Calculated properties

## triclinic Ge₂Si (#1), point defect P(Ge) (site 2 of 8), sublattice concentration 1/16
LDA results
remark: doubtful: it includes the strain energy of another functional's geometry
substitution energy: 0.21 eV